| Compound | Case | Method | Remark | Fermi level, counted upwards from the conduction band minimum, at which the ion takes two electrons and parts into a neutral O vacancy and a distant ion (charge +1) [eV] |
|---|---|---|---|---|
| fluorine substituting for oxygen in amorphous InGaZnO4 with a low density of 4.75 g/cm³ | at an O site originally bonded to Zn at 2.06 Å, In at 2.07 Å, In at 2.09 Å | DD-PBE0 | a learned potential made the glass; not checked against measurements; one site in one model | -0.92 |